amorphous gallium zinc oxide with an atomic Ga:Zn ratio of 1:1, O atom (bonded to 1 Ga and 2 Zn; 3.84 Å from the defect) at interstitial H (charge -1; as H on metal; nearest metals Zn at 1.6 Å, Ga at 1.8 Å, Zn at 2.4 Å, Ga at 3.0 Å and Zn at 3.1 Å) / HSE06 on r2SCAN geometries (remark: such values missed their lab check; a learned potential made the glass; usually not the lowest form at this charge; the sign means little, as η is near 1) / C_Q (e²qQ/h) of ¹⁷O -3.81 MHz